First-principles data

Q: What does rev-vdW-DF2//r²SCAN+rVV10 give for bis(tert-butylimido)bis(dimethylamido)molybdenum adsorbed on a full inhibitor layer of butylphosphonic acid (bound by BuPO3H2 + OH* → PC4H10O3* + H2O; 3.4 per nm²) on a-SiO2 with a surface OH coverage of 4.1 per nm² (simulation cell cross-section 1.45 nm²) (remark: not checked against measurements; one patch of a glass that a learned potential made; the slab has a lower form)?
A: The adsorption energy for molecular (undissociated) adsorption, negative if favorable is -0.87 eV.

Task: estimate the optB88-vdW//r²SCAN+rVV10 result for (ethylcyclopentadienyl)(pyrrolyl)ruthenium adsorbed on a full inhibitor layer of aniline (bound by aniline → C6H6N* + ½ H2; 1.9 per nm²) on clean Ru(0001) (simulation cell cross-section 1.57 nm²) (remark: not checked against measurements; the inhibitors move aside, over an unknown barrier).
Answer: adsorption energy for molecular (undissociated) adsorption, negative if favorable -1.72 eV